With PET-OMAD-S (machine-learned potential), we obtain for tetragonal In2N5Sc3 (space group I4/mmm, #139) a lowest zone-center optical phonon frequency (negative if imaginary) of 104.2 cm-1.

Calculations on orthorhombic MoSi4V (space group F222, #22) with MACE-MPA-0 (machine-learned potential) yield a cell volume per atom of 13.0 Å3/atom.